DFT results

Formula & Space group & Case & Theory & Remark & Result \\
\hline
TaTiN₂ & I4₁/amd, #141 & F at an interstitial site, most stable site, F next to 1 Ti and 2 Ta and 4 N, host N displaced off the lattice sites & r2SCAN & the real crystal is probably full of vacancies, unlike this ideal one; rough, from a coarse k-mesh & relaxation volume 15.3 Å³ \\
cleavage of the Si–Ge bond by aqueous OH⁻ in the SiF₃-Ge(SiH₃)₃ cluster model of SiGe & - & extra explicit waters: 3, etchant: 1 M, mechanism: associative & ωB97M-V/C-PCM//B3LYP-D4 & this method missed its lab check; in ωB97M-V/SMD it lies below a neighboring minimum, so is no barrier from that side & Gibbs energy of the fourth transition state relative to the separated reactants (H transfer, 25 °C) -66.6 kJ/mol; Gibbs energy of the fifth transition state relative to the separated reactants (H transfer, 25 °C) -65.4 kJ/mol \\
bare C-type (bixbyite) In₂O₃(111) & - & etch step *InCl + HCl(g) → *InCl-Cl + H (on 1 O) (HCl splitting its H-Cl bond; once the site has reacted with 1 HCl), in-plane cell area of 1.78 nm² & RPBE//r2SCAN+rVV10 & not checked against measurements & adsorption energy before reaction (negative if bound) 0.07 eV \\
MFM capacitor at V = 0 (film: Pca21 Hf₀.₅Zr₀.₅O₂ (001), both electrodes: IrO₂ (100) with O termination) & - & 8 cation planes thick, ordered alloy, rutile IrO2 strained to fit the film, abrupt single-domain model, polarization counted from cubic fluorite, with 1/2 O removed and 1/2 F added for each outermost cation at its top interface, at the top electrode & TASK on r2SCAN+rVV10 geometries & the same calculation in r2SCAN+rVV10 missed its lab check; an electrode reconstructed; includes any change in the interface's bonding & change in the electron barrier on polarization switching (pointing away from the electrode minus toward it) 1.03 eV \\
α-cristobalite SiO2(101) with 4.9 single silanols per nm² & - & reaction O-Si(SiCl3)Cl(OH)* + H2O → O-Si(SiCl3)(OH)2* + HCl (co-reactant's ligand exchange; following O-H* + Si2Cl6 → O-Si(SiCl3)Cl2* + HCl and then O-Si(SiCl3)Cl2* + H2O → O-Si(SiCl3)Cl(OH)* + HCl; the grafted Si is bonded to one O of the surface; SiCl3 = trichlorosilyl), 1.63 nm² cell & transition-state theory on HSE06-D3(BJ)//r2SCAN+rVV10 with a ωB97M-V cluster correction & r2SCAN+rVV10 missed its lab check on barriers; a higher saddle may lie on the way; a lower path may exist & log10 of the rate constant of crossing the barrier in s⁻¹ (from the adsorbed state, 300 °C) 0.6; log10 of the rate constant of crossing the barrier in s⁻¹ (from the adsorbed state, 400 °C) 2.2 \\
GaN & - & complex formed by a substitutional Fe impurity at the Ga site and a substitutional Sn impurity at the Ga site, charge +1, spin 5/2, about Cs symmetry, nucleus: Ga with 4 N at 1.94 to 1.95 Å, 3.17 Å from the atom with the most spin, mean of 2 alike & r2SCAN on HSE06 geometries & - & quadrupole coupling eQVzz/h of ⁶⁹Ga 3.56 MHz; net spin on the atom (in its Voronoi cell) 0.011 electrons \\
Ge(100)-(2×1) with 0.5 ML OH and 0.5 ML H, one of each per dimer, every OH on the same side of the dimer row & - & reaction O-H* + TiCl4 → O-TiCl3* + HCl (first ligand exchange), surface supercell of 1.28 nm² & HSE06-D3(BJ)//r2SCAN+rVV10 & not checked against measurements & adsorption energy before reaction (negative if bound) -1.28 eV; reaction energy (from the separated reactants to the separated products) -0.70 eV; reaction energy (from the separated reactants to the adsorbed products, before desorption) -0.99 eV; desorption energy of the gaseous product 0.29 eV \\
single Zn atom on S-deficient freestanding monolayer 1T-TiS₂, one S atom removed from the top surface & - & - & r2SCAN+rVV10 & this method missed its lab check & binding energy (at its deepest site, against the free atom, positive if bound) 1.11 eV; energy relative to the free atom (at the transition state for passing through) 0.44 eV; energy relative to bulk Zn (at its deepest site) 0.58 eV; energy relative to bulk Zn (at the transition state for passing through) 2.13 eV; energy relative to an adatom on the pristine sheet (at its deepest site) 0.03 eV; energy relative to an adatom on the pristine sheet (at the transition state for passing through) 1.58 eV \\